Computed values

We ran DFT-r2SCAN on AlCTi2 in #194 (MAX phase, [10-10] uniaxial tension, transverse stresses relaxed) and found that its separation of the titanium–carbon neighbours most extended by the load at 12.5% applied tensile strain is 2.295 Å.